DFT results

Compound & Symmetry & Case & Method & Result \\
\hline
UPtAl & P-62m & neutral platinum vacancy (next to 3 Al and 6 U), 27-atom supercell & DFT-r2SCAN & density of electronic states g(E) within roughly 0.4 eV on either side of the Fermi level 0.964 states/eV per atom; spin polarization near E$_F$ 29.59 %; total magnetic moment per cell 15.83 Bohr magnetons; highest spin magnetic moment among all atomic sites 1.991 Bohr magnetons \\
CsClF$_2$ & C2/m & neutral chlorine self-interstitial, 32-atom supercell & DFT-HSE06 & calculated widest band gap in the vicinity of the Fermi level 2.836 eV; calculated occupied-unoccupied gap 2.487 eV; total magnetic moment per cell 1 Bohr magnetons; highest spin magnetic moment among all atomic sites 0.578 Bohr magnetons \\
MgYAu$_2$ & P4/mmm & (1 1 0) surface plane, 9.6 Å thick & MS0 & surface energy σ 0.92 J/m² \\
Ca$_4$LaY$_3$Te$_7$S & P1 & near pair & DFT-HSE06 & density of electronic states g(E) within roughly 0.4 eV on either side of the Fermi level 0.348 states/eV per atom \\